Simulation summary

With GFN1-xTB (tight binding), we obtain for Bi5SbTe6 in P3m1, trigonal (remark: without LO-TO splitting) a top optical phonon of 195 cm-1.
With r²SCAN, we obtain for Cu2CsCl3 in Cmcm, orthorhombic ((001) in-plane biaxial strain of +4.5%, no out-of-plane cell relaxation) an energy relative to the unstrained cell of 6.785 meV/atom and a mean in-plane stress, positive in tension of 0.989 GPa.
With PBE, we obtain for In8AuPd in C222, orthorhombic (remark: doubtful: it includes the strain energy of another functional's geometry) an energy of formation of -0.14 eV/atom.
Calculations on CuCo5 in P-6m2, hexagonal ((0001) in-plane biaxial strain of +3%) with PBE yield a density of states within about 0.2 eV of the Fermi level of 0.892 states/eV per atom, a spin polarisation near the Fermi level of -63.20 %, a largest spin moment on one atom of 1.639 μB, an energy relative to the unstrained cell of 23.04 meV/atom and a mean in-plane stress, positive in tension of 10.55 GPa.
With PBEsol, we obtain for andalusite (Al2SiO5) (+4.5% strain applied along the [001] axis) a mean electron mass of 0.43 m_e.
Calculations on cesium lithium chromate in F-43m, cubic ((111) in-plane biaxial strain of +1.5%) with HSEsol yield a calculated smallest direct gap of 4.198 eV.
Calculations on Sr2TaSnO6 in P4/mmm (at 2.5 GPa) with PBE (remark: doubtful: the k-mesh, or the interpolation on it, may be too coarse) yield a lattice constant a of 4.095 Å, a lattice constant c of 8.270 Å, a density of 6.838 g/cm³, a mean distance to the nearest neighbour of 2.195 Å, a shortest distance from Ta to its first shell of neighbours of 1.983 Å and a longest distance from Ta to its first shell of neighbours of 2.047 Å.
Calculations on Ba2LaCu3O7 in Pmmm with PBE (remark: doubtful) yield a density of states within about 0.4 eV of the Fermi level of 0.381 states/eV per atom.
With r²SCAN, we obtain for NaCl-type thallium iodide ((001) in-plane biaxial strain of +1%) a mean electronic relative permittivity of 4.988. Experiment gives unstrained TlI (Cmcm) an electronic permittivity of 7.7 (square of refractive index, labelled sodium D line).
With WC, we obtain for TiTaSi2 in Cmmm, orthorhombic a density of states within about 0.2 eV of the Fermi level of 0.505 states/eV per atom.
Calculations on AlGa2SbAs2 in I-4m2, tetragonal with TPSS yield a volume of 25.2 Å³/atom.
With PBEsol, we obtain for Chevrel-phase Mo6LiSe8 in R-3, rhombohedral (+2% strain applied along the [1-100] axis) (remark: doubtful: the cell may not be fully relaxed) a shortest distance from Li to its first shell of neighbours of 2.507 Å and a longest distance from Li to its first shell of neighbours of 2.507 Å.
Calculations on Al3CuRu4Nb2 in Amm2, orthorhombic ((010) in-plane biaxial strain of +1.6%) with rSCAN yield a density of states within about 0.2 eV of the Fermi level of 0.472 states/eV per atom.
With LDA, we obtain for a 2D sheet of HfSSe (εxx = +1.6%, other strain components zero, x ∥ shortest lattice vector) a calculated smallest direct gap of 0.781 eV.
Calculations on Al2InSc3N6 in C2, monoclinic (-1% strain applied along the [001] axis) with r²SCAN yield a hole mass (harmonic mean over directions) of 0.559 m_e, an energy relative to the unstrained cell of 1.341 meV/atom and a uniaxial stress, positive in tension of -3.930 GPa.
Calculations on TiSiO4 in P2 with PBEsol yield a shortest distance from O to its first shell of neighbours of 1.626 Å and a longest distance from O to its first shell of neighbours of 1.814 Å.